Computed values

GaAlAs2 (P1), P1 order by LDA (remark: doubtful: it includes the strain energy of another functional's geometry) -> total-energy difference E − E(ordered Cm) -0.017 meV/atom
triclinic Ge2BiSbTe5 (No. 1), P1-ordered, unlike-pair fraction 67% by HSE06 (remark: doubtful: it includes the strain energy of another functional's geometry) -> total-energy difference E − E(ordered Cm) 5.292 meV/atom